According to r²SCAN+rVV10, an O-vacancy defect near the Hf₀.₅Zr₀.₅O₂(100) (orthorhombic)/SiO₂ (amorphous) interface (1.8 Å into the amorphous SiO2 from interface 1, total charge 0, reaction: Si-Si + a free H atom → Si• + H-Si, or a bridge of H) (remark: one path at one site in one model; an end point may not be fully relaxed; may include a change elsewhere in the stack; the path dips below its end; not checked against measurements) has an energy of the final state relative to the neutral site alone and a free H atom of -0.54 eV.